HISS gives a silicon dopant on a nitrogen site (Si(N)) in wurtzite AlN (net spin 0 μB at charge +5 and 1 μB at charge +4, in a metastable form at charge +4) (remark: the same atoms are lower as another defect; it has rearranged away from the named sites; one charge is never the lowest (negative U); an unsure charge correction; such values missed their lab check) a vertical emission energy for radiative capture of an electron by the defect in charge state +5 of 2.50 eV, an E_opt (vertical), electron photoionization to the conduction band from charge +4 of 6.40 eV, a vertical emission energy for radiative hole capture at charge state +4 of 0.22 eV and a vertical excitation energy from the VBM to the defect level, initial charge state +5 of 4.12 eV.

HSE gives a barium dopant on a hafnium site (Ba(Hf)) in monoclinic HfO₂ (net spin 1 μB at charge -1 and 0 μB at charge -2) (remark: one charge is never the lowest (negative U); the host also self-traps holes; such energies were too low in their lab check) a vertical emission energy for radiative hole capture at charge state -2 of 0.35 eV and a vertical excitation energy from the VBM to the defect level, initial charge state -1 of 3.16 eV.

r²SCAN predicts that a hafnium dopant on an aluminum site (Hf(Al)) in alpha-Al₂O₃ (net spin 0 μB at charge +1 and 1 μB at charge 0) (remark: such energies were too low in their lab check) has a vertical emission energy for radiative capture of an electron by the defect in charge state +1 of 0.13 eV, an E_opt (vertical), electron photoionization to the conduction band from charge 0 of 2.31 eV, a vertical emission energy for radiative hole capture at charge state 0 of 4.84 eV and a vertical excitation energy from the VBM to the defect level, initial charge state +1 of 7.02 eV.

DD-r²SCAN predicts that C on O's site in α-quartz SiO2 (P3221) (net spin 2 μB at charge 0 and 1 μB at charge -1) (remark: such values missed their lab check) has a vertical emission energy for radiative capture of an electron by the defect in charge state 0 of 2.22 eV, an E_opt (vertical), electron photoionization to the conduction band from charge -1 of 4.88 eV, a vertical emission energy for radiative hole capture at charge state -1 of 5.70 eV and a vertical excitation energy from the VBM to the defect level, initial charge state 0 of 8.36 eV.

DD-r²SCAN gives Si on N's site in wurtzite GaN (P63mc) (net spin 1 μB at charge +2 and 2 μB at charge +1, in a metastable form at charge +1) (remark: it has rearranged away from the named sites; one charge is never the lowest (negative U); the same atoms are lower as another defect; such values missed their lab check) a vertical emission energy for radiative capture of an electron by the defect in charge state +2 of 0.29 eV, an E_opt (vertical), electron photoionization to the conduction band from charge +1 of 1.83 eV, a vertical emission energy for radiative hole capture at charge state +1 of 1.86 eV and a vertical excitation energy from the VBM to the defect level, initial charge state +2 of 3.40 eV.

HISS predicts that a cobalt dopant on a hafnium site (Co(Hf)) in ordered Hf₀.₅Zr₀.₅O₂ (Pc) (net spin 4 μB at charge -1 and 3 μB at charge -2) (remark: such values missed their lab check) has a vertical emission energy for radiative capture of an electron by the defect in charge state -1 of 3.03 eV and an E_opt (vertical), electron photoionization to the conduction band from charge -2 of 5.37 eV.

HISS gives a manganese interstitial defect (Mnᵢ) in diamond-cubic Ge (net spin 5 μB at charge +2 and 4 μB at charge +1) (remark: such values missed their lab check) a vertical emission energy for radiative capture of an electron by the defect in charge state +2 of 0.32 eV, an E_opt (vertical), electron photoionization to the conduction band from charge +1 of 0.48 eV, a vertical emission energy for radiative hole capture at charge state +1 of 0.58 eV and a vertical excitation energy from the VBM to the defect level, initial charge state +2 of 0.74 eV.

HISS predicts that a copper dopant on a silicon site (Cu(Si)) in 4H-SiC (on the hexagonal site of Si, net spin 2 μB at charge +1 and 3 μB at charge 0) (remark: the spin is unsure; such values missed their lab check) has a vertical emission energy for radiative capture of an electron by the defect in charge state +1 of 3.28 eV and a vertical excitation energy from the VBM to the defect level, initial charge state +1 of 0.40 eV.

HISS predicts that the gallium vacancy (V(Ga)) in monoclinic Ga₂O₃ (on the Ga site with 4 O neighbours at a mean 1.84 Å, net spin 1 μB at charge 0 and 2 μB at charge -1, in a metastable form at charge 0) (remark: one charge is never the lowest (negative U); may be a broken-symmetry spin state; the host also self-traps holes; such values missed their lab check) has a vertical emission energy for radiative hole capture at charge state -1 of 0.34 eV and a vertical excitation energy from the VBM to the defect level, initial charge state 0 of 3.34 eV.

HISS gives a tin dopant on a zinc site (Sn(Zn)) in zinc blende ZnS (F4̄3m) (net spin 1 μB at charge +1 and 0 μB at charge 0) (remark: such values missed their lab check) a vertical emission energy for radiative capture of an electron by the defect in charge state +1 of 1.09 eV, an E_opt (vertical), electron photoionization to the conduction band from charge 0 of 2.42 eV, a vertical emission energy for radiative hole capture at charge state 0 of 1.50 eV and a vertical excitation energy from the VBM to the defect level, initial charge state +1 of 2.83 eV.

HISS predicts that a nickel dopant on an indium site (Ni(In)) in bixbyite In₂O₃ (on the In site with 6 O neighbours at a mean 2.18 Å, net spin 0 μB at charge +1 and 1 μB at charge 0) (remark: a lower electronic state was found; such values missed their lab check) has a vertical emission energy for radiative capture of an electron by the defect in charge state +1 of 1.17 eV.

HSE gives a silicon–nitrogen divacancy (V(Si)–V(N)) in beta-Si₃N₄ (on the N site with 3 Si neighbours at a mean 1.74 Å, net spin 1 μB at charge 0 and 0 μB at charge -1, in a metastable form at charge 0) (remark: such energies were too low in their lab check) a vertical emission energy for radiative capture of an electron by the defect in charge state 0 of 3.67 eV, an E_opt (vertical), electron photoionization to the conduction band from charge -1 of 5.36 eV, a vertical emission energy for radiative hole capture at charge state -1 of 0.41 eV and a vertical excitation energy from the VBM to the defect level, initial charge state 0 of 2.10 eV.

DD-r²SCAN gives substitutional titanium (Ti(Si)) in diamond cubic Si (net spin 0 μB at charge 0 and 1 μB at charge -1) (remark: such values missed their lab check) a vertical emission energy for radiative capture of an electron by the defect in charge state 0 of 0.14 eV, an E_opt (vertical), electron photoionization to the conduction band from charge -1 of 0.20 eV, a vertical emission energy for radiative hole capture at charge state -1 of 0.95 eV and a vertical excitation energy from the VBM to the defect level, initial charge state 0 of 1.01 eV.

HISS predicts that Hg on Zr's site in monoclinic ZrO2 (P21/c) (net spin 0 μB at charge 0 and 1 μB at charge -1, in a metastable form at charge 0) (remark: a lower electronic state was found; one charge is never the lowest (negative U); such values missed their lab check) has a vertical emission energy for radiative capture of an electron by the defect in charge state 0 of 3.42 eV.

HISS gives a vacancy of Ga in InGaZnO4 (P2/m) (with its cations ordered, net spin 0 μB at charge -1 and 1 μB at charge -2, in a metastable form at charge -1) (remark: one charge is never the lowest (negative U); the same atoms are lower as another defect; a lower electronic state was found; one charge would lose its carrier to a band; such values missed their lab check) a vertical emission energy for radiative capture of an electron by the defect in charge state -1 of 3.39 eV and a vertical excitation energy from the VBM to the defect level, initial charge state -1 of 0.65 eV.

DD-r²SCAN predicts that the silicon vacancy (V(Si)) in sinoite (Si₂N₂O) (net spin 0 μB at charge 0 and 1 μB at charge -1, in a metastable form at charge -1) (remark: one charge is never the lowest (negative U); such values missed their lab check) has a vertical emission energy for radiative capture of an electron by the defect in charge state 0 of 2.91 eV, an E_opt (vertical), electron photoionization to the conduction band from charge -1 of 5.42 eV, a vertical emission energy for radiative hole capture at charge state -1 of 2.62 eV and a vertical excitation energy from the VBM to the defect level, initial charge state 0 of 5.13 eV.